Computed values

Task: estimate the ωB97M-V//ωB97X-D3(BJ) result for the gas-phase dissociation AgCl(NH3)⁻ (in loosely held pieces) → Ag(NH3)⁻ (as loosely held pieces) + Cl (remark: not checked against measurements).
Answer: ΔE of dissociation at 0 K 3.69 eV

Q: What does LAK ΔSCF on r²SCAN geometries give for an O atom (neighbours Ga at 1.84 Å (which has 4 O), In at 2.13 Å (6 O), In at 2.19 Å (6 O); 2.58 Å from the defect) at interstitial H (charge -1; as H on metal; nearest metals In at 1.8 Å, Ga at 2.6 Å, Zn at 2.7 Å, Zn at 2.7 Å and In at 2.7 Å) in amorphous oxide with a metal composition of In:Ga:Zn = 2:1:1 (remark: not checked against measurements; a learned potential made the glass; usually not the lowest form at this charge; includes a lasting rearrangement of the glass; without the cell's charged background, about 0.2 eV higher per unit of positive charge)?
A: The O 1s core-level shift (CLS) from the mean O binding energy in the pristine film is -0.60 eV.

Q: What does rev-vdW-DF2 give for a layer of surface-bound CH3CH(CH3)O on (131)-oriented C54-TiSi2 with silicon–titanium termination (unit cell with a < b < c) (surface cell area 1.11 nm²)?
A: The work function Φ at 0.9 nm⁻² is 4.14 eV, the q_Bader per adsorbate (average, 0.9 nm⁻²) is -0.52 e, the work function Φ at 1.8 nm⁻² is 3.98 eV, the q_Bader per adsorbate (average, 1.8 nm⁻²) is -0.52 e, the work function Φ at 2.7 nm⁻² is 3.86 eV and the q_Bader per adsorbate (average, 2.7 nm⁻²) is -0.52 e.

Q: What does binary-encounter-Bethe (BEB) theory on Hartree-Fock orbitals with an ωB97M-V threshold give for gaseous SnPhCl3 (name: trichloro(phenyl)tin) (remark: not checked against measurements)?
A: The total electron-impact ionization cross section at 10 eV is 0.0305 Å², the total electron-impact ionization cross section at 12 eV is 0.626 Å², the total electron-impact ionization cross section at 15 eV is 2.92 Å², the total electron-impact ionization cross section at 20 eV is 8.30 Å², the total electron-impact ionization cross section at 30 eV is 16.0 Å² and the total electron-impact ionization cross section at 50 eV is 22.4 Å².

Task: estimate the optB88-vdW//rev-vdW-DF2 result for BH2OH adsorbed on Ru(0001) (remark: the same calculation in rev-vdW-DF2 missed its lab check on binding energies).
Answer: harmonic-oscillator adsorption free energy at 10 Pa, 200 °C -0.69 eV, harmonic-oscillator adsorption free energy at 10 Pa, 300 °C -0.43 eV and harmonic-oscillator adsorption free energy at 10 Pa, 400 °C -0.17 eV

Task: estimate the scalar-relativistic r²SCAN result for the B + Ta system (two neutral atoms in free space) (collision: head-on, energy: CM frame, electronic state: lowest found) (remark: not checked against measurements).
Answer: internuclear separation at closest approach for E = 1000 eV 0.4134 angstrom and internuclear separation at closest approach for E = 3000 eV 0.2697 angstrom

Task: estimate the r²SCAN with HSE06 band edges result for the Mo_Y defect in rhombohedral yttrium oxyfluoride (R-3m) (at the chemical-potential limit giving the lowest formation energy, Δμ(Mo) = -0.47 eV, Δμ(Y) = -5.5 eV (elemental references)) (remark: not checked against measurements).
Answer: formation energy in the -3 charge state with the Fermi level at the valence band maximum 19.52 eV and defect formation enthalpy with the Fermi energy at midgap 1.44 eV

Q: What does PBEsol + Landauer transport give for W at the Σ5 (210)[001] symmetric tilt grain boundary in bcc Mo (substituting for Mo, 1.13 solute atoms per nm²) (remark: the same calculation in r2SCAN missed its lab check on pure metals' clean boundaries; the solute hardly binds there; the solute's site lies off the boundary plane; may not be converged)?
A: The increase in resistance-area product over the clean boundary is 0.004 fΩ m², the resistance-area product is 0.912 fΩ m², the R̄ is 53.3 % and the specific Landauer conductance (per unit area) is 0.5846 ×10¹⁵ S/m².

Q: What does r²SCAN with HSE06 band edges give for the Ni_i defect in monoclinic zirconia (remark: a lower state may be missing; such peaks were too low in GaN)?
A: The luminescence band maximum for radiative capture of a hole by the defect with charge +1 is 1.70 eV.

Task: estimate the RPBE on r²SCAN geometries result for vacancy-assisted Ni migration in W2C (ditungsten carbide) (P-31m) (occupying the W lattice site, associated with a missing W atom) (remark: not checked against measurements; activation energies built on it missed their lab check).
Answer: migration energy in the (001) plane 2.76 eV, upper bound on the migration barrier for three-dimensional diffusion 2.78 eV and E_saddle,max (solute hops) − E_min (solute–vacancy pair) 1.27 eV

Task: estimate the r²SCAN+SOC + Boltzmann transport with a constant mean free path result for TlCa3N (Pm-3m) (r2SCAN lattice parameters and atomic positions) (remark: not checked against measurements).
Answer: transverse orbital magnetoresistance ratio averaged over three axes for field times mean free path of 100 T nm 0.41 %, transverse orbital magnetoresistance ratio averaged over three axes for field times mean free path of 1000 T nm 23 %, orbital magnetoresistance with field parallel to current (average of three axes, B times mean free path = 100 T nm) 0.039 % and orbital magnetoresistance with field parallel to current (average of three axes, B times mean free path = 1000 T nm) 1.5 %

Task: estimate the r²SCAN on HSE06 geometries result for Pt on Zn's site in wurtzite ZnO (P63mc) (charge +2, spin 1, about C3v symmetry, nucleus: O with 1 Pt at 2.03 Å and 3 Zn at 2.05 Å, 2.03 Å from the atom with the most spin) (remark: the ground state is unsure; in a test radical the isotropic part was over 25% off the all-electron value).
Answer: ¹⁷O A_iso -3.05 MHz and anisotropic ¹⁷O hyperfine coupling constant b (A∥ = a + 2b) 1.52 MHz

Task: estimate the RPBE//rev-vdW-DF2 result for adsorbed CHCO on Rh(111) with preadsorbed CH3C at 6.0 per nm² (surface cell area 1.01 nm²) (remark: the same calculation in rev-vdW-DF2 missed its lab check on clean surfaces).
Answer: formation energy taking CH4(g), H2O(g) and H2(g) as reference states 3.64 eV and change in adsorption energy relative to the clean surface (positive = weaker binding) 0.39 eV

Task: estimate the optB88-vdW//rev-vdW-DF2 result for Al(CH3CH(CH2)CH3)2Cl on Al/Co-terminated CoAl(110) (remark: the same calculation in rev-vdW-DF2 missed its lab check on binding energies; some starts fell apart, so it may be short-lived).
Answer: harmonic-oscillator adsorption free energy at 10 Pa, 200 °C -0.71 eV, harmonic-oscillator adsorption free energy at 10 Pa, 300 °C -0.41 eV and harmonic-oscillator adsorption free energy at 10 Pa, 400 °C -0.11 eV

Q: What does ωB97M-V//r²SCAN+rVV10 give for the reaction O-H* + Hf(NMe2)4 → O-Hf(NMe2)3* + HNMe2 (Hf(NMe2)4 = tetrakis(dimethylamido)hafnium) at a full inhibitor layer of butylphosphonic acid (bound by BuPO3H2 + OH* → PC4H10O3* + H2O; 3.4 per nm²), less one molecule per cell, on amorphous SiO2 with 4.1 OH/nm² (1.45 nm² supercell) (remark: not checked against measurements; one patch of a glass that a learned potential made; the separated products may be too high; the slab has a lower form)?
A: The net reaction energy with reactants and products at infinite separation is -1.21 eV.

Q: What does ωB97M-V/SMD//B3LYP-D4 give for the aqueous cleavage of the Zn-O bond of Zn(OH)(H2O)2-OIn(OH)2(H2O) (a cluster model of an oxide of In, Ga, Zn or Sn, such as IGZO or ITO) by oxalic acid (1 M etchant, 3 more waters treated explicitly, bond from the metal to the incoming group forms first) (remark: this method missed its lab check; no saddle was found, so a constrained structure stands in for it; includes the metal's uptake of water; the metal may hold too few waters; forms with a further bridge, which can be much lower, were left out)?
A: The electronic energy of TS3 (Zn-O bond cleavage) relative to the separated reactants is -136.2 kJ/mol.

Q: What does DD-RSH-CAM give for Sn on Zr's site in ZrSiO4 (I41/amd) (remark: this charge state isn't settled)?
A: The shortest Sn–O separation, defect charge +2 is 2.01 angstrom, the off-center distance of the Sn dopant, charge state +2 is 0.29 angstrom, the shortest Sn–O separation, defect charge +1 is 2.06 angstrom, the off-center distance of the Sn dopant, charge state +1 is 0.15 angstrom, the shortest Sn–O separation, defect charge 0 is 2.11 angstrom and the off-center distance of the Sn dopant, charge state 0 is 0.00 angstrom.

Task: estimate the r²SCAN+rVV10 result for the reaction Si-O + NH3 → Si-NH2 + H-O of one molecule with one Si-O bond in a-Si2N2O (pre-reaction complex at one representative 1.61 Å Si–O bond, attacked Si coordinated by 3 O and 1 N, leaving O by 2 Si, Si–O–Si angle 122°) (remark: a learned potential made the glass; other bonds change too).
Answer: Si(attacked)–O(leaving) distance 1.60 angstrom, distance between the attacked Si and the N of the molecule 2.92 angstrom, separation between the incoming molecule's N and the transferred H 1.03 angstrom and leaving O–transferred H separation 2.61 angstrom

Task: estimate the DD-PBE0 on HSE06 geometries result for a vacancy of N in wurtzite AlN (P63mc) (charge -2, spin 1/2, about Cs symmetry).
Answer: summed spin population Σρ(Al) 0.72 electrons and summed spin population Σρ(N) 0.28 electrons

Task: estimate the r²SCAN-D4//ωB97X-D3(BJ) result for gas-phase negative ion formation via e⁻ + CClI2 → CClI + I⁻ (remark: not checked against measurements).
Answer: thermodynamic energy threshold E_thr at 0 K -1.10 eV

Q: What does r²SCAN+rVV10 give for a C atom (bonded to H, 2 C and Pt) of intact adsorbed Pt(MeCp)Me3 on clean NiSi(010) surface (indexed in Pnma with b as the shortest axis) (θ = 0.89 nm⁻²) (remark: the thin slab distorts; the surface is metastable, as it has a lower form; partly dissociated, with a bond stretched by over 18%; at best metastable, as a reacted form is lower)?
A: The internuclear distance of the carbon-hydrogen bond is 1.11 angstrom, the minimum C–C bond length is 1.38 angstrom, the largest bond length d(C–C) is 1.49 angstrom, the internuclear distance of the carbon-platinum bond is 2.32 angstrom and the height relative to the topmost heavy atom of the surface before adsorption is 2.3 angstrom.

Q: What does r²SCAN+rVV10 give for W(NtBu)2(NMe2)2 adsorbed on Si(100)-(2×1), with one Cl on each dimer atom (molecularly adsorbed at 0.42 per nm²) (remark: the gap nearly closes, so it's sensitive to the cell and method)?
A: The deformation energy of the surface is 0.00 eV, the E_def(adsorbate) is 0.03 eV, the interaction energy (E_int) of the distorted fragments, adsorbate and surface is -0.64 eV and the dispersion component of the adsorption energy from the nonlocal correlation functional is -0.50 eV.

Task: estimate the ωB97M-V/SMD//B3LYP-D4 result for the aqueous cleavage of the Ti-O bond of Ti(OH)3-OTi(OH)3 (a cluster model of TiO2) by HO2⁻ (keeping its O-O bond) (3 further explicit waters, etchant at 1 mol/L, a path on which the metal first binds the new group) (remark: this method missed its lab check; includes the metal's uptake of water; the metal may hold too few waters; forms with a further bridge, which can be much lower, were left out).
Answer: G_rel of the reactant complex (RC) at 25 °C, with the infinitely separated reactants set to zero -42.2 kJ/mol, Gibbs free energy of the first transition state (Ti-O bond formation) relative to the separated reactants at 25 °C -21.9 kJ/mol, ΔG of the first intermediate (bond unbroken, new non-aqua ligand on the metal) vs. separated reactants at 25 °C -28.0 kJ/mol, G(TS2) − G(separated reactants) for H transfer at 25 °C -22.8 kJ/mol, G_rel of intermediate 2 after coordination of a new non-water ligand to the metal and before bond cleavage (25 °C, reference: separated reactants) -48.3 kJ/mol and Gibbs free energy of the third transition state (Ti–O bond formation with 2 H transfers) relative to the separated reactants at 25 °C -45.6 kJ/mol

Q: What does PBEsol ΔSCF on r²SCAN geometries give for the (H_i–Va_O) defect complex in α-quartz germanium dioxide (charge +1, atom: Ge with 3 O at 1.74 to 1.95 Å and 1 Ge at 2.50 Å, 1.3 Å from the defect) (remark: such values missed their lab check)?
A: The Ge 2p core-level shift relative to the perfect crystal is 0.82 eV.